First-principles data

In-Zn-O in the amorphous phase (In:Zn at. ratio 1:2), O atom (bonded to 1 In and 3 Zn; 2.48 Å from the defect) at an O vacancy holding one H (charge -1; as H on metal; the missing O was bonded to 5 Zn; nearest metals Zn at 1.8 Å, Zn at 1.9 Å, Zn at 2.1 Å, Zn at 2.2 Å and Zn at 2.3 Å) by HSE06 on r²SCAN geometries (remark: such values missed their lab check; a learned potential made the glass; it may ionize in a larger cell; metals trap two of the electrons, and in HSE06 such forms are almost never as stable as charge +1) → quadrupole coupling C_Q of ¹⁷O 3.53 MHz
gaseous Si2, name: disilicon by binary-encounter-Bethe (BEB) theory on G0W0 levels//ωB97X-D3(BJ) (remark: not checked against measurements) → total electron-impact ionization cross section at 8 eV 0.00603 Å², total electron-impact ionization cross section at 10 eV 1.07 Å², total electron-impact ionization cross section at 12 eV 2.35 Å², total electron-impact ionization cross section at 15 eV 4.17 Å², total electron-impact ionization cross section at 20 eV 6.39 Å², total electron-impact ionization cross section at 30 eV 8.48 Å²